Relaxed structures from a DFT study of one impact of a neutral 25 eV Kr atom on initially bare Si(100), with buckled dimers (p(2×2)), after adding 10.2 Cl per nm²; incident along the normal, on a line that passes 1.55 Å from Cl 0.7 Å below the top and 1.81 Å from Cl 1.9 Å below the top

They can include metastable forms, forms that only their symmetry keeps from distorting, and reference structures, such as a clean host or a free molecule. Many lattices were held, and may come from another functional. Learned potentials proposed many of the starting structures, and made any amorphous part.

A slab after an impact (24 Cl, 32 H and 144 Si atoms), relaxed in r2SCAN with the first 64 atoms held:
200
Lattice="10.8715 10.8715 0 -10.8715 10.8715 0 0 0 29.7" pbc="T T F"
H -1.903 3.509 2
H 3.515 3.532 2.007
H -0.791 4.621 2
H 4.622 4.638 2.007
H -4.622 6.233 2.007
H 0.791 6.251 2
H -3.515 7.339 2.007
H 1.903 7.362 2
H -7.338 8.945 2
H 3.533 8.945 2
H -1.92 8.968 2.007
H 8.951 8.968 2.007
H -6.227 10.056 2
H -0.814 10.074 2.007
H 4.644 10.056 2
H 10.057 10.074 2.007
H -10.057 11.669 2.007
H -4.644 11.687 2
H 0.814 11.669 2.007
H 6.227 11.687 2
H -8.951 12.775 2.007
H -3.533 12.798 2
H 1.92 12.775 2.007
H 7.338 12.798 2
H -1.903 14.381 2
H 3.515 14.404 2.007
H -0.791 15.492 2
H 4.621 15.51 2.007
H -4.622 17.105 2.007
H 0.791 17.123 2
H -3.515 18.211 2.007
H 1.903 18.234 2
Si 0 0 2.928
Si -2.718 2.718 2.928
Si 2.718 2.718 2.928
Si -5.436 5.436 2.928
Si 0 5.436 2.928
Si 5.436 5.436 2.928
Si -8.154 8.154 2.928
Si -2.718 8.154 2.928
Si 2.718 8.154 2.928
Si 8.154 8.154 2.928
Si -5.436 10.872 2.928
Si 0 10.872 2.928
Si 5.436 10.872 2.928
Si -2.718 13.589 2.928
Si 2.718 13.589 2.928
Si 0 16.307 2.928
Si -1.359 1.359 4.287
Si -4.077 4.077 4.287
Si 1.359 4.077 4.287
Si -6.795 6.795 4.287
Si -1.359 6.795 4.287
Si 4.077 6.795 4.287
Si -9.513 9.513 4.287
Si -4.077 9.513 4.287
Si 1.359 9.513 4.287
Si 6.795 9.513 4.287
Si -6.795 12.231 4.287
Si -1.359 12.231 4.287
Si 4.077 12.231 4.287
Si -4.077 14.948 4.287
Si 1.359 14.948 4.287
Si -1.359 17.666 4.287
Si 0.005 2.722 5.639
Si -2.733 5.438 5.615
Si -5.444 8.166 5.631
Si -0.001 8.162 5.623
Si -8.169 10.895 5.625
Si -2.711 10.865 5.638
Si 8.158 10.854 5.647
Si -5.434 13.588 5.631
Si 0.026 13.586 5.64
Si 5.444 13.569 5.639
Si -2.714 16.305 5.638
Si 2.713 16.306 5.649
Si -0.012 19.031 5.631
Si 2.717 5.436 5.653
Si 5.436 8.155 5.655
Si 2.729 10.857 5.652
Si 1.367 1.374 7.012
Si -1.386 4.077 6.954
Si -4.098 6.778 6.965
Si 1.35 6.829 6.983
Si -1.343 9.51 6.991
Si 4.079 9.503 7.042
Si -6.787 9.568 6.956
Si -4.064 12.24 6.975
Si 1.377 12.213 7.009
Si 6.773 12.179 7.005
Si -6.797 14.922 7.001
Si 4.069 14.912 6.984
Si -1.302 14.983 6.973
Si -4.086 17.643 7.002
Si 1.346 17.697 6.985
Si -1.349 20.377 7.018
Si -0.066 5.49 8.272
Si -2.742 8.147 8.293
Si -8.173 8.244 8.273
Si -5.451 10.92 8.343
Si -2.639 13.584 8.263
Si 8.154 13.551 8.294
Si 5.412 16.285 8.315
Si 0.013 0.017 8.37
Si 2.702 8.149 8.401
Si 5.435 10.842 8.444
Si 0.026 10.851 8.369
Si 2.756 13.54 8.382
Si -8.14 13.582 8.401
Si -5.44 16.263 8.36
Si 0.023 16.344 8.385
Si -2.705 18.983 8.354
Si 1.27 4.128 9.575
Si -4.106 9.497 9.617
Si -3.962 14.921 9.607
Si 6.791 14.883 9.627
Si 4.007 17.709 9.557
Si 4.014 6.705 9.725
Si -1.397 6.832 9.684
Si 6.802 9.405 9.74
Si -9.432 9.606 9.732
Si -1.35 12.22 9.673
Si 9.485 12.221 9.705
Si 1.397 14.933 9.677
Si 1.396 9.566 9.801
Si -6.744 12.247 9.823
Si -1.338 17.71 9.782
Si 4.096 12.221 9.854
Si -5.494 8.138 10.912
Si -0.018 2.806 10.968
Si -2.762 5.4 10.955
Si -2.758 10.821 10.961
Si -5.165 13.525 11.039
Si 0.026 13.583 11.008
Si 2.744 16.344 10.976
Si 2.486 5.445 11.053
Si 5.393 8.036 11.062
Si -0.065 8.215 11.052
Si 8.159 10.798 11.057
Si -2.716 16.266 11.075
Si 0.078 19.13 11.065
Si 5.516 13.608 11.158
Si -8.097 10.901 11.251
Si 2.73 10.913 11.297
Si -4.576 6.334 12.051
Si 4.618 15.531 12.222
Si -1.3 9.684 12.3
Si -4.529 17.134 12.281
Si 1.57 1.803 12.399
Si -1.438 4.109 12.364
Si 1.206 6.847 12.406
Si 9.844 9.845 12.41
Si -1.432 14.815 12.379
Si 1.276 17.598 12.366
Si -6.789 9.24 12.512
Si 4.119 9.361 12.521
Si -4.008 12.081 12.459
Si 6.88 12.159 12.458
Si 1.403 12.496 12.597
Si -5.777 15.103 12.654
Si 2.836 3.945 12.837
Si -0.224 0.906 13.632
Si -2.212 2.302 13.631
Si -0.431 11.391 13.629
Si 0.123 15.977 13.616
Si -2.191 12.995 13.673
Si -0.222 5.552 13.753
Si 2.863 7.778 13.768
Si -5.455 10.722 13.765
Si 5.462 10.83 13.808
Si 2.949 18.343 13.785
Cl -4.227 6.832 14.024
Cl -1.666 19.586 14.01
Si 1.838 14.443 14.109
Cl 6.715 6.84 14.225
Si 3.68 16.016 14.306
Si 3.424 5.591 14.412
Cl -4.903 14.499 14.458
Cl 4.105 12.137 14.656
Cl -1.152 7.026 14.845
Cl -6.915 11.799 14.766
Cl 0.447 4.248 15.233
Cl -4.217 9.977 15.226
Cl 6.432 10.036 15.423
Cl -0.538 16.711 15.426
Cl 2.364 8.79 15.492
Cl 8.052 13.677 15.534
Cl 2.34 19.288 15.515
Cl 0.147 0.404 15.592
Cl -0.288 10.673 15.555
Cl -2.303 13.408 15.692
Cl 1.432 13.664 15.984
Si 4.343 16.002 16.597
Si 3.592 5.298 16.751
Cl -5.128 6.516 17.131
Cl -7.303 14.186 17.225
Cl 4.994 14.191 17.263
Cl 5.343 6.111 17.412
Cl 2.657 16.485 17.641
Cl 2.086 6.178 17.811
